reaction Ru(C2H5)Cp(CO)2* → Ru(CH3CH)Cp(CO)2* + H* on Ru(10-15) / harmonic transition-state theory on r2SCAN+rVV10//rev-vdW-DF2 (remark: the same calculation in rev-vdW-DF2 missed its lab check on barriers) / log10 of the forward rate constant in s⁻¹ (200 °C): 6.1 / log10 of the forward rate constant in s⁻¹ (300 °C): 7.3 / log10 of the forward rate constant in s⁻¹ (400 °C): 8.2 / log10 of the backward rate constant in s⁻¹ (300 °C, per site at unit coverages): -1.2 / log10 of the reaction probability per collision from the gas (300 °C): 0.0
reaction MoCp2Cl2* + BH2* → MoCp2Cl* + BH2Cl* on Mo(110) / harmonic transition-state theory on optB88-vdW//rev-vdW-DF2 (remark: the same calculation in rev-vdW-DF2 missed its lab check on barriers; the barrier may be far too high, as the path may not begin at the reactant's lowest pose) / log10 of the forward rate constant in s⁻¹ (200 °C, per site at unit coverages): -5.8 / log10 of the forward rate constant in s⁻¹ (300 °C, per site at unit coverages): -2.5 / log10 of the forward rate constant in s⁻¹ (400 °C, per site at unit coverages): -0.3 / log10 of the backward rate constant in s⁻¹ (300 °C, per site at unit coverages): -20.5